- Na3Ni10O20 [P-1], element: Na, temperature: 400, vacancies: 0: PET-OMat, by classical dynamics (remark: an upper limit) log10 of Na's tracer diffusion coefficient (or its upper limit) at 400 K in the perfect crystal, in dynamics under a universal potential -5.83 cm²/s, log10 of Na's ionic conductivity (or its upper limit) at 400 K in the perfect crystal, in dynamics under a universal potential -1.29 S/cm